Simulation summary

| formula | space group | case | theory | remark | result |
|---|---|---|---|---|---|
| amorphous mixed oxide of indium, gallium and zinc in the atomic proportions 5:1:6 | - | In atom (bonded to 5 O; to 6 O without the defect; 2.39 Å from the defect) at an O vacancy (charge 0; the missing O was bonded to 2 In and 2 Zn; nearest metals In at 1.7 Å, Zn at 1.7 Å, In at 2.4 Å, Zn at 2.7 Å and Zn at 3.1 Å) | HSE06 on r2SCAN geometries | such values missed their lab check, which had only other elements; a learned potential made the glass; the sign means little, as η is near 1 | nuclear quadrupole interaction constant C_Q(¹¹⁵In) -192 MHz |
| gaseous TaEt | - | name: ethyltantalum | binary-encounter-Bethe (BEB) theory on G0W0 levels//ωB97X-D3(BJ) | not checked against measurements | total electron-impact ionization cross section at 8 eV 0.821 Å²; total electron-impact ionization cross section at 10 eV 2.27 Å²; total electron-impact ionization cross section at 12 eV 3.72 Å²; total electron-impact ionization cross section at 15 eV 5.72 Å²; total electron-impact ionization cross section at 20 eV 8.69 Å²; total electron-impact ionization cross section at 30 eV 12.1 Å² |
| hydroxylated (-111) surface of monoclinic HfO2 with 2.3 terminal OH/nm² and 2.3 bridging OH/nm² | - | loss peak (mostly the O-H stretch of OH bonded to Hf) in the infrared difference spectrum (after less before, reacting groups only, field normal to the surface, 20 cm-1 line width) of the step O-H* + O-MoO2Cl* → (O)2MoO2* + HCl (earlier: MoO2Cl2 binds at O-H and loses Cl as HCl), simulation cell of 1.3 nm² | r2SCAN+rVV10 | such values missed their lab check in r2SCAN+rVV10; other bonds also changed, which the equation doesn't show; the product may have lower forms | harmonic frequency 3812 1/cm |
| tetragonal polymorph of ZrO2 (P42/nmc) | - | polar-phase (011) in-plane lattice, ε∥ = -2%, this phase in its lowest-energy epitaxial orientation | DFT-PBEsol | the same calculation in r2SCAN+rVV10 missed its lab check | energy above the polar Pca2_1 film 9.6 meV per formula unit |
| amorphous InGaZnO4 with 6.9 OH per nm² | - | band of the rock of CH3 bonded to C (mixed with the twist of CH2 bonded to C and Zn; the lower in wavenumber of 2 such; 2 modes per cell) at the reacting site before the step O-H* + O-ZnEt* → (O)2Zn* + C2H6 (earlier: ZnEt2 binds at O-H and loses Et as C2H6), 1.2 nm² cell | rev-vdW-DF2 | not checked against measurements; one small patch, and a learned potential made the glass | IR intensity per cell from the dynamic dipole normal to the surface 0.9 km/mol |
| F-terminated Si(100)-(2×1) (one F per dimer atom) | - | C atom (in C4F5; bonded to 2 C, and to Si of the surface) of reacted hexafluorobutadiene (split into C4F5 (on Si) and F (on Si)), adsorbate coverage of 0.85 per nm² | r2SCAN+rVV10 | other products may be lower | smallest bonded C–C distance 1.34 Å; upper end of the C–C bond-length range 1.45 Å; length of the C-Si bond to the substrate 1.86 Å; height relative to the topmost heavy atom of the surface before adsorption 0.4 Å |
| HfZrO4 | Pc, #7 | Rh on the Hf site, net spin moment: 1 μB for charge 0, 0 μB for charge -1 | HISS | - | configuration coordinate displacement ΔQ for the 0/-1 transition 1.75 amu^½ Å; largest single-atom relaxation between charge states 0 and -1 0.18 Å |
| Si–O bond cleavage in SiH2(GeH3)-OH (a cluster model of SiGe) by H3PO4 in aqueous solution | - | 3 additional explicit water molecules, 1 M etchant, direct pathway without adduct formation | B3LYP-D4/C-PCM | this method missed its lab check | ΔG at 25 °C from the lower to the upper of the two points defining the ωB97M-V barrier 64.9 kJ mol⁻¹ |
| Bi-for-Mo substitution in amorphous MoN | - | arithmetic mean over sites | RPBE on r2SCAN geometries | not checked against measurements; a learned potential made the glass | energy of substitution with Bi and Mo chemical potentials taken from the bulk elements 4.12 eV |
| amorphous Ga2O3 | - | O atom (bonded to 3 Ga; 2.66 Å from the defect) at an O vacancy with one H 2.1 Å away (charge -1; as H on metal; the missing O was bonded to 3 Ga; the metals nearest to the vacant site are Ga at 1.4 Å, Ga at 1.6 Å, Ga at 2.2 Å, Ga at 3.2 Å and Ga at 3.6 Å) | DFT-r2SCAN | not checked against measurements; a learned potential made the glass; metals trap two of the electrons; without the cell's charged background, about 0.2 eV higher per unit of positive charge; with the core hole its sign may differ | initial-state O 1s core-level binding energy shift relative to the O average in the defect-free film 0.29 eV; O 1s binding energy shift in the initial-state approximation, relative to the same atom without the defect -0.18 eV |
| GaF3(01-12) at its fivefold site | - | reaction Ga(tfac)2* + F* → Ga vacancy + GaF(tfac)2(g) (tfac = trifluoroacetylacetonate) at a top Ga atom (originally bonded to 5 F), 2.01 nm² cell | rev-vdW-DF2//r2SCAN+rVV10 | not checked against measurements; a state may be metastable | E_des of the etch product 3.17 eV |
| Pt | Fm-3m, #225 | Ga_Pt at the unstable stacking fault along the 1/6[11-2] slip path on (111) | DFT-r2SCAN | not checked against measurements | segregation energy at the site closest to the fault plane (negative = bound) 0.004 eV; segregation energy at the lowest-energy site near the fault (negative = bound) -0.034 eV; Δγ per 1% of sites (dilute random solution estimate) -3.6 mJ/m² |
| zinc-blende SiGe | F-43m, #216 | Au on the Si site, ordered alloy, total magnetic moment 1 μB for q = 0 and 0 μB for q = -1 | HISS | the spin is unsure; a lower electronic state was found; such barriers missed their lab check, and real ones can be far lower | Eb (Marcus), electron capture, q = 0 0.67 eV; nonradiative hole capture barrier in the Marcus approximation, charge state -1 before capture 0.39 eV |
| the reaction cyclo[CCHCHCHCHCH]* → cyclo[CCCHCHCHCH]* + H* on Ir(100) | - | - | r2SCAN+rVV10//rev-vdW-DF2 | the same calculation in rev-vdW-DF2 missed its lab check | intrinsic activation energy of the surface step, from the adsorbed reactant 0.36 eV |
| Li on W's site in amorphous Ta40W35Si25 | - | mean over sites | RPBE on r2SCAN geometries | not checked against measurements; a learned potential made the glass; only 2 sites gave a value | energy of substitution with Li and W chemical potentials taken from the bulk elements 0.45 eV |
| initially bare tetragonal SrTiO3(001), TiO2-ended, after adsorbing 5.0 HBr per nm² | - | reaction HBr(g) → HBr(surface, split or whole), 1.21 nm² cell | r2SCAN+rVV10 | not checked against measurements; a rebuilt layer, which a real surface needn't reach | cumulative average reaction energy up to this coverage, starting from zero -1.77 eV; coverage-averaged reaction energy, 2.5 nm⁻² → this coverage -1.63 eV |
| AlN | - | Zr on the Al site paired with a H interstitial, q = 0 | DFT-r2SCAN | such values missed their lab check, which had only other elements | initial-state ΔBE(Al 2p) vs. defect-free crystal (single atom at r = 5.3 Å from defect center) 0.27 eV |
| SiO2 | P41212, #92 | α-cristobalite, uniaxial tension along [110], other stresses relaxed | DFT-r2SCAN | the structure may change to another form before the highest stress; past the first instability in r2SCAN | transverse strain ε⊥ orthogonal to [001] and the load under an applied tensile strain of 37.5% -5.2 %; transverse strain ε⊥ orthogonal to [001] and the load under an applied tensile strain of 40% -5.6 %; transverse strain ε⊥ orthogonal to [001] and the load under an applied tensile strain of 42.5% -6.1 %; transverse strain ε⊥ orthogonal to [001] and the load under an applied tensile strain of 45% -6.5 %; transverse strain ε⊥ orthogonal to [001] and the load under an applied tensile strain of 47.5% -6.8 %; transverse strain ε⊥ orthogonal to [001] and the load under an applied tensile strain of 50% -7.1 % |
| gas-phase ligand exchange Ti(N(CH3)2)2Cl2 + SiH2Cl2 → Ti(N(CH3)2)Cl3 + SiH2ClN(CH3)2 | - | - | PBE0-D3(BJ)//ωB97X-D3(BJ) | not checked against measurements; a lower saddle may exist | enthalpy change at 298 K from the separated reactants to the singlet activated complex of step 1 of 2 9.2 kJ mol⁻¹ |
| amorphous Ga-Zn oxide (Ga:Zn = 1:5) | - | Zn atom (bonded to 4 O at 1.93 to 2.16 Å), defect-free, quenched sample 3 | DFT-r2SCAN | such values missed their lab check; a learned potential made the glass | ⁶⁷Zn quadrupole coupling C_Q (eQV_zz/h) 30.0 MHz; EFG asymmetry parameter η 0.26 |
| Ni2Al3 | P-3m1 | Si migration by the vacancy mechanism, on Al's site, paired with a vacancy of Al | PBEsol on r2SCAN geometries | not checked against measurements; activation energies built on it missed their lab check | barrier to migration parallel to the (001) plane 1.03 eV; upper limit on the migration energy for diffusion in all three dimensions 1.16 eV; highest transition-state energy among the impurity hops, referenced to the ground-state impurity–vacancy complex 1.03 eV |
| 4H-SiC | P63mc, #186 | Be on the Si site paired with F on the C site, lowest-energy configuration for each charge state | DFT-r2SCAN | not checked against measurements | Ω_rel for q = -1 with EF at the valence-band maximum 2.4 Å^3; ΔV_rel (q = -1, EF = EC) 2.0 Å^3; dΔE_f/dε for (001) in-plane biaxial strain (positive in tension), q = -1, εF = 0 at the VBM 56 meV/%; rate of change of the formation energy with uniaxial-stress tensile strain along [100], q = -1, Fermi energy at the valence band edge, lowest value over orientations -39 meV/%; formation energy change per unit tensile strain under [100] uniaxial stress, highest value over orientations, q = -1, EF at the valence band maximum 146 meV/% |
| the reaction SiH2Cl2* → SiH2Cl* + Cl* on Si-terminated IrSi(011) (axes b < a < c) precovered with 2.5 CH2CHCH2 per nm² | - | 1.57 nm² cell | harmonic transition-state theory on RPBE//rev-vdW-DF2 | DFT didn't follow the whole path; the reactant is unbound in this method, so this means little | 200 °C forward rate constant, log10(k/s⁻¹) -1.0; 300 °C forward rate constant, log10(k/s⁻¹) 1.2; 400 °C forward rate constant, log10(k/s⁻¹) 2.6 |
| thermal ALD of HfN on Hf/N-terminated HfN(100) from Hf(N(CH3)2)3Cp, then (CH3)2NNH2 | - | doses: 10 Pa for 2 s then 100 Pa for 10 s, with 5 s purges | a mean-field microkinetic model on rev-vdW-DF2 (worse than guessing on published processes) | this model missed its lab check; the model lacks some of a nitride's states, so a lack of growth may be false; growth from the precursor alone may be false; the model has no sink for the precursor's carbon, so any that stays limits growth; saturation is unsure, as dense layers rebuild the surface; self-limited growth, off the film's composition | net growth per cycle (GPC) of Hf at 300 °C 0.25 atoms/nm²; net growth per cycle (GPC) of N at 300 °C 0.34 atoms/nm² |